DFT results

r²SCAN+rVV10 predicts that the reaction [C6H4N3]* + HfCl4 → Cl* + [C6H4N3]HfCl3 at a full inhibitor layer of benzotriazole (bound by benzotriazole + OH* → C6H4N3* + H2O; 2.1 per nm²) on a-SiO2 (4.1 OH/nm²) (1.45 nm² of surface per supercell) (remark: an unconfirmed saddle; one patch of a glass that a learned potential made; the slab has a lower form) has a Bader net atomic charge of the reacting Si at the saddle point of 3.24 e, a Bader net atomic charge of the reacting N at the saddle point of -0.30 e, a Bader net atomic charge of the reacting Hf at the saddle point of 2.51 e and a Bader net atomic charge of the reacting Cl at the saddle point of -0.75 e.